| formula | space group | functional | energy of mixing from BaMoO4 and CaMoO4 in the I41/a structure [meV/atom] |
|---|---|---|---|
| BaCaMo2O8 | I-4 | r²SCAN | 33.57 |